Calculated properties

La4LuScO9 in Cm, P substituting for O (site 1 of 9), 1 in 18
functional: r2SCAN
total spin magnetic moment of the cell: 1 μB
maximum local spin moment: 0.525 μB

akimotoite (MgSiO3), bromine at the oxygen position (BrO), 2.38% Br-doped
functional: WC
total spin magnetic moment of the cell: 1 μB
maximum local spin moment: 0.443 μB

ZnS in #156, carbon at the sulfur position (CS) (site 8 of 8), 1-in-24 replacement
functional: r2SCAN
remark: doubtful: the moment doesn't fit the electron count, so bands are partly filled on this k-mesh
total spin magnetic moment of the cell: 1.75 μB
maximum local spin moment: 0.728 μB

MgNi2O5 in C2221, neutral O vacancy (next to 2 Mg and 2 Ni), 32-atom cell
functional: HISS
total spin magnetic moment of the cell: 0.000 μB

KNaTl2Br4 in #10, lead at the thallium position (PbTl) (site 1 of 2), 1-in-8 replacement
functional: TASK
total spin magnetic moment of the cell: 0.986 μB
maximum local spin moment: 0.308 μB

Mg2HfTi3O10 in #8, vanadium at the titanium position (site 3 of 3), 16.7% V-doped
functional: optB86b-vdW+U
total spin magnetic moment of the cell: 0.999 μB
maximum local spin moment: 1.012 μB

AlNbO4 in #3, phosphorus at the oxygen position (PO) (site 4 of 6), 1-in-24 replacement
functional: PBEsol
total spin magnetic moment of the cell: 1 μB

Al4P2AsSb in Amm2, neutral As vacancy, 32-atom cell
functional: PBEsol+D3(BJ)
remark: doubtful: the moment doesn't fit the electron count, so bands are partly filled on this k-mesh
total spin magnetic moment of the cell: 0.553 μB
maximum local spin moment: 0.027 μB

TiSnS4 in #164, aluminum at the titanium position (AlTi), 12.5% Al-doped
functional: HSE12s
remark: doubtful
total spin magnetic moment of the cell: 0.500 μB
maximum local spin moment: 0.083 μB

MgZnCo4S8 in #216, neutral copper interstitial defect (Cu_i), periodic cell with 28 atoms
functional: HSE06
remark: doubtful
total spin magnetic moment of the cell: 0.250 μB
maximum local spin moment: 0.433 μB

scheelite-type YVO4 in #88, lithium at the vanadium position (Li_V), 1-in-8 replacement
functional: r2SCAN
total spin magnetic moment of the cell: 4 μB
maximum local spin moment: 0.777 μB

RbCl in #160, barium at the rubidium position (BaRb) (site 1 of 2), 1-in-14 replacement
functional: PBEsol+D3(BJ)
remark: doubtful
total spin magnetic moment of the cell: 0.360 μB
maximum local spin moment: 0.004 μB

SrHgGeSe4 in Ama2, P substituting for Se (site 1 of 3), 1 in 16
functional: PBEsol
remark: doubtful: the cell isn't fully relaxed
total spin magnetic moment of the cell: 0.334 μB
maximum local spin moment: 0.111 μB

YSeF in #187, zirconium at the yttrium position (ZrY), 1-in-8 replacement
functional: HISS
remark: doubtful
total spin magnetic moment of the cell: 1 μB

hexagonal perovskite BaNiO3, iridium at the nickel position (IrNi), 1-in-6 replacement
functional: PBEsol+SOC
remark: doubtful
total spin magnetic moment of the cell: 0.255 μB
maximum local spin moment: 0.249 μB
maximum on-site orbital magnetic moment (absolute value): 0.168 μB

perovskite CuSeO3 in Pnma, Te substituting for Se, 12.5% Te
functional: PBEsol
total spin magnetic moment of the cell: 7.999 μB
maximum local spin moment: 0.586 μB

thortveitite-type Y2Si2O7, silver at the yttrium position (AgY), 16.7% Ag-doped
functional: r2SCAN
total spin magnetic moment of the cell: 2 μB
maximum local spin moment: 0.804 μB

Ti3IrCo2 in P4/mmm, neutral C interstitial, 24-atom cell
functional: PBEsol
remark: doubtful
total spin magnetic moment of the cell: 3.997 μB

ordered Sn0.4375Si0.5625 in #8, neutral missing silicon atom (VSi) (site 4 of 9), periodic cell with 48 atoms
functional: PBEsol
remark: doubtful: a label or description may not fit the structure that was computed
total spin magnetic moment of the cell: 0.381 μB
maximum local spin moment: 0.048 μB

SrB2S4 in P2/m, As substituting for S (site 1 of 2), 1 in 16
functional: mBJ
total spin magnetic moment of the cell: 1 μB
maximum local spin moment: 0.403 μB

double perovskite MgLa2ZrO6, barium at the lanthanum position (BaLa), 1-in-8 replacement
functional: r²SCAN+D3(BJ)-ATM
total spin magnetic moment of the cell: 0.998 μB
maximum local spin moment: 0.271 μB

Ti3SiO8 in #8, neutral missing titanium atom (VTi) (4-fold site), periodic cell with 36 atoms
functional: PBEsol
total spin magnetic moment of the cell: 4 μB
maximum local spin moment: 1.075 μB

Fe2Ge3 in #116, neutral missing germanium atom (VGe) (4-fold site), periodic cell with 40 atoms
functional: r²SCAN+rVV10
remark: doubtful
total spin magnetic moment of the cell: 4 μB
maximum local spin moment: 2.201 μB

ZrO2 in Pca21, H substituting for O (4-fold site), 6.25% H
functional: LDA
remark: doubtful: the moment doesn't fit the electron count, so bands are partly filled on this k-mesh
total spin magnetic moment of the cell: 0.589 μB
maximum local spin moment: 0.090 μB